Simulation summary

Calculations on the band of the symmetric In-C stretch of CH3 bonded to In (one mode per cell) at the reacting site after the step O-H* + InMe3 → O-InMe2* + CH4 on α-cristobalite SiO2(101) with 4.9 single silanols per nm² (1.6 nm² cell) with DFT (PBEsol) (remark: not checked against measurements; the product may have lower forms; rough, from few k-points) yield an integrated IR absorption intensity per cell, summed over both in-plane polarisations of 0.0 km/mol.

With r2SCAN+rVV10, we obtain for the band of the bend of SiH bonded to B and two Si (mixed with the rock of BH2 bonded to Ge and Si; one mode per cell) at the reacting site after the step BH3(g) → BH2* + H* (at the two atoms of one dimer (bare Si and bare Ge)) on otherwise hydrogen-saturated 2×1 silicon (001) surface (2.4 nm² supercell) (remark: not checked against measurements; this method's intensities are noisy on Si and Ge, and weak ones by twofold or more; the product may have lower forms) an out-of-plane IR intensity per cell of 0.0 km/mol.